First-principles data

According to DFT (r2SCAN), Zn4HgMg3S8 (R3m, rhombohedral) has a formation energy per atom of -1.1 eV per atom.
When bulk Sb2Se1.5Te1.5 (alloy) is measured, the optical gap is 0.09 eV (optical properties). According to r2SCAN+D3(BJ), a sheet of Sb4Se3Te3 (Cm) (2 layers) has a calculated VBM–CBM gap of 0.5 eV.
At the DFT-PBEsol level, the (100) facet of SnGeO4 (Pmn21, orthorhombic) (slab thickness = 6.1 Å) shows an electron affinity of 6.3 eV.
According to DFT (r2SCAN), Li6SbAs (Amm2, orthorhombic) has an electron effective mass m* of 0.30 mₑ.
According to DFT-PBEsol, the (11-20) facet of AlInSb2 (P3m1, trigonal) (slab thickness = 4.5 Å) has an electron affinity of 3.8 eV.
At the DFT-PBEsol level, KLiZnS2 (I-4m2) shows a cell length a of 3.908 Å, a cell parameter along the c axis of 13.08 Å, a ρ_calc of 2.919 g cm⁻³, a mean NN distance of 2.573 Å and a minimum interatomic distance of 2.375 Å.
According to DFT (r2SCAN), the (11-20) facet of hexagonal diamond Si (P63/mmc, hexagonal) (H-terminated 11.5 Å slab) has an IP of 4.8 eV.
According to DFT-PBEsol, the neutral Ge vacancy (VGe) (site 1 of 5) in Ge7C (C2/m, monoclinic) (cell size N_atoms = 32) (remark: doubtful: the result may have an error that comes from the set-up or the analysis) has an average outward displacement of the defect's nearest neighbors of 0.525 Å.
According to DFT-PBEsol, a Ge substitutional on Sn (GeSn) (site 1 of 2) in Sn2CuAg5 (Pmm2, orthorhombic) (dopant: Ge, 12.5%) (remark: doubtful) has a D(E) averaged from about 0.4 eV below to about 0.4 eV above EF of 0.275 states/eV per atom.
At the WC level, the (110) surface of CuTlSe2 (I-42d) (8.3 Å film) shows a surface energy per unit area of 0.4 J/m2.
At the PW91 level, the (100) facet of Al2CuAg (Imm2, orthorhombic) (slab thickness = 7.3 Å) shows a surface energy per unit area of 1.0 J/m2.
According to DFT-PBE, the (11-20) facet of AlTa (R-3m, rhombohedral) (slab thickness = 4.4 Å) has a mean NN distance of 2.747 Å, a separation of the film's two opposite outermost atomic planes of 2.857 Å and a minimum interatomic distance of 2.563 Å.
According to DFT-PBEsol, TiZr3O8 (I-42m, tetragonal) has a formation energy per atom of -3.4 eV per atom.
According to DFT-PBE, a neutral Au-on-In antisite (AuIn) in Ga2InAu2 (P63/mmc, hexagonal) (30-atom supercell, elemental reference states) has an E_form of 0.6 eV.
At the HSE06@PBE level, ZnCd2Te3 (P3m1, trigonal) shows a calculated lowest direct band-gap energy E_dir of 1.266 eV.
According to DFT (r2SCAN), the neutral In vacancy (VIn) (6-fold site) in In2SrBaO5 (Cc, monoclinic) (cell size N_atoms = 36) has a largest local magnetic moment (spin contribution) of 0.472 μB.
At the DFT (r2SCAN) level, the (010) facet of NiPdGeSi (Pmn21, orthorhombic) (slab thickness = 10.9 Å) shows a D(E) averaged from about 0.2 eV below to about 0.2 eV above EF of 0.385 states/eV per atom.
At the SevenNet-0 (machine-learned potential) level, a F substitutional on O (FO) (site 2 of 4) in PdAg2P2O7 (C2/c, monoclinic) (1 out of 14) shows a substitutional energy of 0.4 eV.
At the PBE+D3(BJ) level, Ga2TeSe (P3m1) shows a cell length a of 3.934 Å and a cell parameter along the c axis of 32.57 Å.
At the PET-OMAD-S (machine-learned potential) level, a Ge substitutional on Si (GeSi) (next to 6 Ni and 3 Pd) in NiPdSi (P31m, trigonal) (1 out of 9) shows a substitutional energy of 0.9 eV.
At the DFT (LDA) level, a neutral Sb-on-Al antisite (SbAl) in Al4Sb3As (P-43m, cubic) (32-atom supercell, elemental reference states) (remark: doubtful: it includes the strain energy of another functional's geometry) shows an E_form of 1.6 eV.
At the rev-vdW-DF2 level, a neutral Mo-on-Se antisite (MoSe) in MoSeTe (P-6m2, hexagonal) (24-atom supercell, elemental reference states) shows an E_form of 5.0 eV.
At the DFT-PBEsol level, the (11-20) facet of GeSiCSn (P3m1, trigonal) (slab thickness = 7.4 Å) shows a mean NN distance of 2.050 Å, a separation of the film's two opposite outermost atomic planes of 6.896 Å and a minimum interatomic distance of 1.780 Å.
According to DFT-PBE, the neutral In vacancy (VIn) (site 2 of 3) in GaInN2 (P3m1, trigonal) (cell size N_atoms = 36) has an average outward displacement of the defect's nearest neighbors of 0.122 Å and a maximum atomic displacement in the host lattice of 0.245 Å.